Calculated properties

solid Re(C10H8N)(CO)3 (C10H8N has SMILES C1=C[N-]C(=C2C=CC=C2)C=C1), crystalline molecular solid, P21/c symmetry, primitive-cell Z = 4 by r2SCAN-D4//rev-vdW-DF2 (remark: the same calculation in rev-vdW-DF2 missed its lab check on differences between like compounds; melting and decomposition are ignored; this method overstates metal-organics' vapor pressures, on average over tenfold; a very soft mode may overstate the entropy and pressure) => decimal logarithm of the saturated vapour pressure in Pa at 25 °C -1.8, decimal logarithm of the saturated vapour pressure in Pa at 50 °C -0.3, decimal logarithm of the saturated vapour pressure in Pa at 100 °C 2.1, decimal logarithm of the saturated vapour pressure in Pa at 150 °C 4.0, sublimation temperature T_sub at a vapour pressure of 1 mmHg 373 K
solid C2H9B3Cl2N4 (SMILES CN(C)B1NB(Cl)NB(Cl)N1), crystalline molecular solid, P-1 symmetry, primitive-cell Z = 4 by r2SCAN+rVV10//rev-vdW-DF2 (remark: the same calculation in rev-vdW-DF2 missed its lab check on differences between like compounds; melting and decomposition are ignored; a very soft mode may overstate the entropy and pressure) => decimal logarithm of the saturated vapour pressure in Pa at 25 °C -1.4, decimal logarithm of the saturated vapour pressure in Pa at 50 °C -0.1, decimal logarithm of the saturated vapour pressure in Pa at 100 °C 2.0, decimal logarithm of the saturated vapour pressure in Pa at 150 °C 3.6, sublimation temperature T_sub at a vapour pressure of 1 mmHg 376 K
solid C3H6AsN (SMILES C[As](C)C#N), crystalline molecular solid, P-1 symmetry, primitive-cell Z = 2 by PBE0-D4//rev-vdW-DF2 (remark: the same calculation in rev-vdW-DF2 missed its lab check on differences between like compounds; melting and decomposition are ignored; the crystal's vibrations may need more k-points) => decimal logarithm of the saturated vapour pressure in Pa at -25 °C 0.3, decimal logarithm of the saturated vapour pressure in Pa at 25 °C 2.7, decimal logarithm of the saturated vapour pressure in Pa at 75 °C 4.4, sublimation temperature T_sub at a vapour pressure of 1 mmHg 284 K
solid Au(CNtBu)(CF3) (CF3 has SMILES F[C-](F)F), molecular crystal in P21/c with Z = 8 in the primitive cell, ordered approximant of a disordered structure by rev-vdW-DF2 (remark: this method missed its lab check on differences between like compounds; melting and decomposition are ignored; this method overstates metal-organics' vapor pressures, on average over tenfold; a very soft mode may overstate the entropy and pressure; this functional's sublimation energies depend on the pseudopotentials) => decimal logarithm of the saturated vapour pressure in Pa at 25 °C -2.6, decimal logarithm of the saturated vapour pressure in Pa at 75 °C 0.0, decimal logarithm of the saturated vapour pressure in Pa at 125 °C 1.9, decimal logarithm of the saturated vapour pressure in Pa at 175 °C 3.3, sublimation temperature T_sub at a vapour pressure of 1 mmHg 406 K